| Crystal | Space group | System | Theory | Result |
|---|---|---|---|---|
| m-HfO₂ | - | W_{Hf}-V_{Hf} associate, defect charge -3, electron spin 1/2, point symmetry ~C1 | r²SCAN on HSE06 geometries | total spin-up minus spin-down population of the Hf atoms 0.06 electrons; total spin-up minus spin-down population of the O atoms 0.24 electrons; total spin-up minus spin-down population of the W atoms 0.71 electrons |
| ordered Hf₀.₅Zr₀.₅O₂ | Pc | Mg_{Hf}-N_{O} associate, spin-1/2 center of approximate C1 symmetry in the +2 charge state, on the O site bonded to 2 Hf and 1 Zr (mean bond length 2.11 Å), polar o-phase, Hf and Zr ordered on alternate (001) planes | PBEsol on HSE06 geometries | total spin-up minus spin-down population of the Hf atoms 0.01 electrons; total spin-up minus spin-down population of the Mg atoms 0.01 electrons; total spin-up minus spin-down population of the N atoms 0.53 electrons; total spin-up minus spin-down population of the O atoms 0.42 electrons; total spin-up minus spin-down population of the Zr atoms 0.03 electrons |